Computed values

| Formula | Case | Functional | Remark | Segregation energy from its most stable site in bulk Mo (negative if bound) (most stable site) [eV] |
|---|---|---|---|---|
| Ni-doped Σ11(113)[1-10] symmetric tilt grain boundary in bcc Mo | 1.01 solute atoms per nm² | RPBE | the same calculation in r2SCAN missed its lab check | -1.29 |